BaSnZr2O6 [Pmm2], -3.6% biaxial strain in the (010) plane, other dimensions held by r²SCAN -> calculated smallest direct gap 3.466 eV
half-Heusler TaFeSb [F-43m] by GGA-PBE -> calculated smallest direct gap 1.478 eV